{"compound": "IrPTe", "space_group": "Pmn21", "method": "SOGGA", "bulk modulus B [GPa]": 172}
{"compound": "Sb4Se4TeS", "space_group": "C2/m", "method": "PET-MAD-S 1.6+D3(BJ) (machine-learned potential)", "bulk modulus B [GPa]": 37}
{"compound": "InAlS2", "space_group": "C2", "method": "DFT-PBEsol", "bulk modulus B [GPa]": 8}
{"compound": "Cs4Zn3CdAs4", "space_group": "I-42m", "method": "DFT-PBEsol", "bulk modulus B [GPa]": 20}
{"compound": "NiSiP2", "space_group": "P3m1", "method": "DFT-PBEsol", "bulk modulus B [GPa]": 115}
{"compound": "Ta2RuCoSi2", "space_group": "R-3m", "method": "PET-OMat-S (machine-learned potential)", "bulk modulus B [GPa]": 183}
{"compound": "Sr3LiPd3", "space_group": "Cmcm", "method": "DFT-PBEsol", "bulk modulus B [GPa]": 46}
{"compound": "SrZnSn2", "space_group": "P21/m", "method": "WC", "bulk modulus B [GPa]": 47}
{"compound": "Ba4MgCd3", "space_group": "Im-3m", "method": "DFT-HSE06", "bulk modulus B [GPa]": 18}
{"compound": "Ti2PtSe6", "space_group": "P-31m", "method": "vdW-DF2", "bulk modulus B [GPa]": 28}
{"compound": "MgGa2Se4", "space_group": "P-42m", "method": "DFT-HSE06", "bulk modulus B [GPa]": 40}
{"compound": "TiTa5NiPt", "space_group": "Pmm2", "method": "DFT-r2SCAN", "bulk modulus B [GPa]": 217}